Calculated properties

Calculations on a Ge substitutional on O (Ge_O) (next to 4 La) in La2Zr2O7 in Fd-3m (1 in 28) with r2SCAN+rVV10 yield a substitution energy of 11.72 eV.
Calculations on a Hf substitutional on Zr (Hf_Zr) in ZrNbSi2As2 in P4mm (1 in 4) with GGA-PBEsol yield a substitution energy of 0.21 eV.
Calculations on H substituting for O in YVO4 in I41/amd (1 in 24) with HSE (remark: doubtful: it includes the strain energy of another functional's geometry) yield a substitution energy of 4.28 eV.
With rVV10, we obtain for Cl substituting for S (next to 1 Ti) in Ti2Sn3S6Se4 in P-1 (1 in 12) a substitution energy of -1.22 eV.